Calculated properties

cubic NiRhScY in F-43m, Zr dopant on a Sc site, substitution level 1/8 by DFT-r2SCAN -> a-axis length 6.601 Å, mean dopant-site bond length (CN = 8) 2.807 Å, per-atom volume change ΔV/V_0 0.384 %
monoclinic GaBi3O6 in P21/c, F dopant on an O site (site 2 of 3), substitution level 1/24 by DFT-PBEsol -> a-axis length 5.511 Å, cell length b 6.288 Å, c 9.662 Å, mean dopant–nearest-neighbour distance 2.033 Å, per-atom volume change ΔV/V_0 1.750 %
hexagonal CuScGe in P-62m, In dopant on a Ge site (next to 6 Cu and 3 Sc), x_In = 5.56% by DFT-r2SCAN -> a-axis length 6.508 Å, c 3.985 Å, mean dopant-site bond length (CN = 9) 2.713 Å, per-atom volume change ΔV/V_0 0.886 %
tetragonal CdTl2GeSe4 in I-42m by DFT-r2SCAN -> a-axis length 8.107 Å, c 6.788 Å; vs measured: a = 8.014, c = 6.723 Å (tetragonal)
trigonal SnSi4C3Ge2 in P3m1, P dopant on a C site (next to 1 Si), substitution level 1/9 by DFT-r2SCAN -> a-axis length 3.539 Å, c 14.82 Å, mean dopant–nearest-neighbour distance 2.219 Å, per-atom volume change ΔV/V_0 4.074 %
ScGaAl2N4 in Cmmm by DFT-r2SCAN -> a-axis length 5.957 Å, cell length b 8.424 Å, c 3.002 Å
Ti8PbO9 in R3m, far pair by DFT-r2SCAN -> a-axis length 8.922 Å, c 16.96 Å, shortest Pb···Pb pair distance d_min 5.875 Å
Au3Rh2Y3, thin film exposing the (10-10) face, roughly 12 angstroms thick, using the ordered phase's crystallographic axes by DFT-PBEsol -> a-axis length 3.656 Å, cell length b 7.122 Å, mean NN distance 2.773 Å, thickness d from the bottommost to the topmost atom 10.71 Å
triclinic Ge3SSeTe in P1 by DFT-HSE06 -> a-axis length 3.966 Å, cell length b 8.435 Å, c 9.345 Å
rhombohedral ZrBaO3 in R-3c by DFT-HSE06 -> a-axis length 5.928 Å, c 14.52 Å, D_calc 6.236 g/cm^3, mean NN distance 2.258 Å, shortest interatomic distance d_min 2.097 Å; vs measured: ZrBaO3 (cubic, Pm-3m): density = 6.26 g/cm³ (theoretical density)
hexagonal InSr3O in P63/mmc by DFT-r2SCAN -> a-axis length 7.369 Å, c 6.202 Å, D_calc 4.483 g/cm^3, mean NN distance 2.781 Å, shortest interatomic distance d_min 2.555 Å
cubic Rh4InLiO8 in F-43m by DFT-r2SCAN -> a-axis length 8.648 Å